Simulation summary

ZrNb2W [Fm-3m] | DFT-r2SCAN | compression modulus: 178 GPa
Hf3O3N2 [Cmcm, orthorhombic] | Boltzmann equation in r2SCAN | relative coherence contribution to the lattice thermal conductivity at room temperature (BTE, r2SCAN): 2.00 % | ratio of largest to smallest principal lattice thermal conductivity at room temperature from the phonon Boltzmann equation at the r²SCAN level: 1.42 | r2SCAN phonon thermal conductivity κ_ph in the direction of poorest heat conduction at room temperature: 12.4 W/mK | r2SCAN BTE mode-averaged phonon linewidth normalized by frequency at room temperature: 1.40 % | average κ_L at room temperature (BTE, r2SCAN): 15.47 W/mK
iron cobalt germanide (FeCo3Ge) [Cmcm, orthorhombic] | r2SCAN+DMFT at 600 K with a fixed double counting, paramagnetic, with an assumed rate for phonons | DMFT-calculated specific electrical resistance at 600 K: 142 uOhm cm | Seebeck coefficient S at T = 600 K from dynamical mean-field theory: -8.3 μV/K
LiZr2Rh3 intermetallic [P-3m1, trigonal] | DFT-r2SCAN | compression modulus: 160 GPa
Nb3B2 [P4/mbm], (301) surface | DFT-r2SCAN | work function φ: 3.96 eV; vs observed: Nb3B2 (P4/mbm): work function = 3.37 eV (298 K)
ordered ZnSnSb0.5P1.5 [C2, monoclinic] | DFT-HSE06 | computed min. direct gap: 1.02 eV
manganese chromium oxide (Mn2Cr3O12) [P21/c, monoclinic] | r2SCAN+U | maximum magnetic moment on an individual atom: 3.23 Bohr magnetons | magnetic polarization J: 0.00 T | min(E_non-FM) − E_FM: -4 meV per magnetic atom
Sc2InSn3 [I41/amd] | DFT-r2SCAN | modulus of rigidity: 42 GPa | Young's modulus (Y): 105 GPa
lutetium zirconium nitride (LuZr2N3) [Immm, orthorhombic] | DFT-r2SCAN | theoretical density: 8.95 g/cc | decomposition energy ΔE_d (compound minus competing phases): 9 meV/atom | cohesive energy (E_coh): 7.00 eV/atom | Fermi-level density of states: 0.25 per eV per atom
SmZrSn [I4/mmm] | r2SCAN, from the optical spectrum | Drude plasma frequency: 2.85 eV
indium tin sulfide (In2Sn3S7) [P21/m, monoclinic] | r2SCAN+rVV10 | theoretical density: 4.96 g/cc | decomposition energy ΔE_d (compound minus competing phases): 31 meV/atom | cohesive energy (E_coh): 3.70 eV/atom
cesium copper oxide (CsCuO2) [Cmcm, orthorhombic] | DFT-HSE06 | computed bandgap energy: 3.07 eV
ordered Sc0.125Ga0.875N [Cm, monoclinic] | ensemble Monte Carlo (on r2SCAN's valleys corrected by HSE06) | drop in electron drift velocity from its peak to its value at twice the peak field: 40 % | maximum electron drift velocity: 2.98 10⁷ cm/s | E-field to attain 90% of max. electron velocity: 140 kV/cm | electron drift mobility in the field direction from Monte Carlo simulation: 1800 cm²/Vs | electric field at peak electron drift velocity: 200 kV/cm | mean electron energy ⟨E⟩ (F = 300 kV/cm): 1.147 eV
HfTeS [P3m1, trigonal] | DFT (LDA) | cell volume per atom: 24.3 Å³ per atom
zinc tantalum oxide (Zn3Ta2O8) [C2/c, monoclinic], (110) face | DFT-r2SCAN | surface energy σ: 0.74 J/m^2
FeNbO4 [C2/m] | DFT-r2SCAN | net spin moment: 0.00 μB/atom
potassium tin oxide (KSnO2) [P-1, triclinic] | r2SCAN+rVV10 | theoretical density: 4.64 g/cc | decomposition energy ΔE_d (compound minus competing phases): 28 meV/atom | cohesive energy (E_coh): 4.29 eV/atom
gallium(III) telluride [Cc, monoclinic] | Boltzmann equation in r2SCAN | relative coherence contribution to the lattice thermal conductivity at room temperature (BTE, r2SCAN): 2.00 % | ratio of largest to smallest principal lattice thermal conductivity at room temperature from the phonon Boltzmann equation at the r²SCAN level: 1.44 | lattice contribution to the thermal conductivity along the least conducting axis at room temperature, calculated by solving the BTE with the r²SCAN functional: 2.67 W/mK | r2SCAN BTE mode-averaged phonon linewidth normalized by frequency at room temperature: 1.10 % | average κ_L at room temperature (BTE, r2SCAN): 3.26 W/mK | mean phonon thermal conductivity κ_ph at room temperature and 20 nm grain size calculated with the r2SCAN functional: 1 W/mK; vs observed: Ga2Te3 (zinc-blende, F-43m): thermal conductivity = 0.5 W/(m K) (polycrystal, approximate, nearly temperature independent, fully dense, with vacancy planes)
Li4BaPd2 intermetallic [P42/mnm, tetragonal] | DFT-r2SCAN | cell volume per atom: 20.2 Å³ per atom
silver metasilicate [P212121, orthorhombic] | G0W0 with the Bethe-Salpeter equation (from r2SCAN) | computed G0W0+BSE optical gap: 2.06 eV | energy of the lowest-lying direct excitonic state at the G₀W₀+BSE level: 2.06 eV | computed E_b of the optical-gap exciton: 0.28 eV
Cd2ZnSe2S [Cm, monoclinic] | DFT-r2SCAN | theoretical density: 5.22 g/cc | decomposition energy ΔE_d (compound minus competing phases): 30 meV/atom | cohesive energy (E_coh): 2.74 eV/atom
lead tin sulfide (PbSnS2) [Pmc21, orthorhombic] | r2SCAN+rVV10 | E_f: -0.60 eV/atom
FeSi-type ruthenium monosilicide [P213, cubic] | Boltzmann equation in r2SCAN | relative coherence contribution to the lattice thermal conductivity at room temperature (BTE, r2SCAN): 1.05 % | ratio of largest to smallest principal lattice thermal conductivity at room temperature from the phonon Boltzmann equation at the r²SCAN level: 1.00 | lattice contribution to the thermal conductivity along the least conducting axis at room temperature, calculated by solving the BTE with the r²SCAN functional: 16.02 W/mK | r2SCAN BTE mode-averaged phonon linewidth normalized by frequency at room temperature: 0.65 % | average κ_L at room temperature (BTE, r2SCAN): 16.02 W/mK | mean phonon thermal conductivity κ_ph at room temperature and 20 nm grain size calculated with the r2SCAN functional: 5.15 W/mK
scandium ruthenium silicide (Sc3RuSi3) [C2/m, monoclinic], temperature: 300 | PET-MAD, anharmonic (SCPH), on a structure that the potential relaxed and DFT didn't | minimum static SCPH frequency in the supercell at room temperature with a machine-learning interatomic potential: 66 cm⁻¹ | static-limit frequency of the lowest-lying mode that doubles the unit cell, from SCPH at room temperature with a machine-learned force field: 96 cm⁻¹ | degree of anharmonicity at room temperature with zero-point vibrations included (SCPH, ML potential): 0.18 | vibrational free energy at room temperature from SCPH with a machine-learned potential: 8.3 meV/atom | temperature above which the structure is dynamically stable by SCPH with a machine-learning interatomic potential: 0.0 K | anharmonicity measure σ^A at room temperature without zero-point motion (SCPH, machine-learned potential): 0.17